Crystal & System & Theory & Remark & Smallest bonded In–P distance [Å] & Longest In-P bond distance [Å] & d(In–C_ads) [Å] \\
\hline
clean InP(110) surface & surface In atom (bonded to 3 P, and to C of the adsorbate; 0.1 Å below the adsorbate-free surface's top heavy atom) beside reacted GaMe3 (split into C2H6Ga (on P) and CH3 (on In)), adsorption density 0.68 nm⁻² & r²SCAN+rVV10 & other products may be lower & 2.55 & 2.67 & 2.17 \\